Formula  Space group  Theory  Strain at the best match to InP(001) that keeps its symmetry [%]  Smallest cell that fits InP(001) within 2% [Å²]  Strain at the best simple match to InP(001) that keeps its symmetry [%]  Strain at the best simple match to InP(001) [%]
CuGa3P2Se2  P-4m2, no. 115  DFT-r2SCAN  7.5  140  7.5  7.5
Co6GaGe  P4/mmm  DFT-r2SCAN  4.4  140  4.4  4.4